According to r2SCAN + T-matrix and Boltzmann transport, Au on Si's site in 4H-SiC (space group P63mc) (4H polytype, hexagonal (h) Si site, charge -1, 2 unpaired electrons, no free-carrier scattering, 1e20 defects/cm³, averaged over directions) (remark: this method missed its lab check on dopants that give free carriers; the defect's scattering is probably a little low; leaves out scattering by the defect's spin or reorientation; the force constants are rough; sensitive to a small gap between the defect's levels) has a κ_lat at 300 K with the defect modeled as a pure force-constant perturbation of 123 W/m·K.